Fe8Co5Ni3 (P4mm) by PET-OMat-S (machine-learned potential) → energy of formation 0.0 eV/atom
Sc5GeTe4 (I4/m) by BEEF-vdW (remark: doubtful: it includes the strain energy of another functional's geometry) → energy of formation -1.1 eV/atom
Zn$_2$Si$_2$PSbAs$_2$ (C2, monoclinic) by PBEsol+D3(BJ) → energy of formation 0.0 eV/atom
Mn$_4$FeRu$_3$Ni$_4$Ga$_4$ (P$\bar{4}$3m, cubic) by LDA → energy of formation -0.1 eV/atom
titanium molybdenum silicide TiMoSi (P$\bar{6}$2m, hexagonal) by r2SCAN → energy of formation -0.6 eV/atom
Cu$_3$AgCd$_2$Si$_2$S$_4$Te$_4$ (C2, monoclinic) by r2SCAN → energy of formation -0.4 eV/atom
calcium magnesium oxide Ca$_2$MgO$_3$ (Immm, orthorhombic) by PBEsol → energy of formation -2.9 eV/atom
ScPdCu intermetallic (Cmcm, orthorhombic) by MACE-MPA-0 (machine-learned potential) → energy of formation -0.6 eV/atom
zinc cadmium tin telluride ZnCdSn$_6$Te$_8$ (I4/mmm, tetragonal) by HSE06 (remark: doubtful: it includes the strain energy of another functional's geometry) → energy of formation -0.3 eV/atom
barium magnesium phosphide Ba$_2$MgP$_2$ (Cmc2$_1$, orthorhombic) by WC (remark: doubtful: it includes the strain energy of another functional's geometry) → energy of formation -1.1 eV/atom
ZrNi3Zn2 (P-3m1) by MACE-MPA-0 (machine-learned potential) → energy of formation -0.3 eV/atom
cesium potassium arsenide CsKAs$_3$ (Fmmm, orthorhombic) by r2SCAN+D4 → energy of formation -0.5 eV/atom
MgZr$_3$Sc$_3$Sn intermetallic (Pm, monoclinic) by LDA → energy of formation -0.2 eV/atom
Ti2MoNi (P4/mmm) by LDA (remark: doubtful: it includes the strain energy of another functional's geometry) → energy of formation -0.3 eV/atom
zirconium titanium oxide Zr$_3$TiO$_8$ (Cmmm, orthorhombic) by MACE-MPA-0 (machine-learned potential) → energy of formation -3.4 eV/atom
FePt$_2$Ni$_8$ intermetallic (C2/m, monoclinic) by PBEsol → energy of formation -0.1 eV/atom
Ti2MoMn3 (P4/mmm) by PET-OMat-S (machine-learned potential) → energy of formation -0.2 eV/atom
Sr$_4$AlGa$_5$ intermetallic (Amm2, orthorhombic) by PBEsol → energy of formation -0.4 eV/atom
CaAg2GeS4 (I222) by PET-OMAD-S (machine-learned potential) → energy of formation -0.7 eV/atom
rubidium potassium cadmium oxide RbKCdO$_2$ (I4mm, tetragonal) by HSE06 → energy of formation -1.1 eV/atom
Ca$_5$Mg intermetallic (P$\bar{6}$m2, hexagonal) by PBEsol → energy of formation 0.0 eV/atom
AlInGa4SeS5 (Cm) by LDA (remark: doubtful: it includes the strain energy of another functional's geometry) → energy of formation -0.7 eV/atom
Ga$_6$AsP$_5$ (R3, rhombohedral) by PET-MAD-S 1.6+D3(BJ) (machine-learned potential) → energy of formation -0.5 eV/atom
Sn$_3$PbSe$_2$Te$_2$ (Imm2, orthorhombic) by r2SCAN → energy of formation -0.4 eV/atom